Computed values

compound, symmetry, case, functional, substitution energy [eV]
SrRh₂As₂, "I4/mmm, No. 139", "Sn-for-As substitution (SnAs), 1-in-10 replacement", r2SCAN+rVV10, 0.60